CuGaSe2 in P-4m2, Zn substituting for Ga, 1 in 8 by r²SCAN -> substitution energy E_sub -0.04 eV
HfZrS3Se in P3m1, Br substituting for S (site 1 of 3), 1 in 12 by GGA-PBE (remark: doubtful: it includes the strain energy of another functional's geometry) -> substitution energy E_sub 0.40 eV
ordered W0.5Mo0.5Se2, Sb substituting for Se (Sb_{Se}) (next to 2 Mo and 1 W) in a sheet, site fraction 1/24 by GGA-PBEsol -> substitution energy E_sub 2.11 eV
TaSiC2 in P-4m2, no. 115, B substituting for C (B_{C}), site fraction 1/16 by GGA-PBE -> substitution energy E_sub 0.48 eV
beta-MoSi2, Ga substituting for Si (Ga_{Si}), site fraction 1/18 by GGA-PBEsol -> substitution energy E_sub 0.33 eV
CuY2KS4 in Cmcm, no. 63, Pd substituting for Cu (Pd_{Cu}), site fraction 1/4 by GGA-PBEsol -> substitution energy E_sub 0.73 eV
CoVSb in F-43m, no. 216, W substituting for vanadium (W_{V}), site fraction 1/8 by GGA-PBEsol -> substitution energy E_sub 1.39 eV
ordered In0.5Al0.5N in P3m1, no. 156, Sc substituting for In (Sc_{In}), site fraction 1/9 by r²SCAN (remark: doubtful: it includes the strain energy of another functional's geometry) -> substitution energy E_sub -3.69 eV
MgZnO2 in Cm, Sn substituting for Zn (site 2 of 3), 1 in 6 by r²SCAN (remark: doubtful: it includes the strain energy of another functional's geometry) -> substitution energy E_sub 2.27 eV
rock-salt HfC in Fm-3m, no. 225, N substituting for C (N_{C}), site fraction 1/16 by LDA -> substitution energy E_sub -2.82 eV
GeSi5 in P2/m, As substituting for Ge, 1 in 4 by r²SCAN (remark: doubtful: it includes the strain energy of another functional's geometry) -> substitution energy E_sub 0.45 eV
AlInPAs in P3m1, no. 156, Zn substituting for Al (Zn_{Al}) (site 1 of 3), site fraction 1/9 by GGA-PBEsol -> substitution energy E_sub 1.06 eV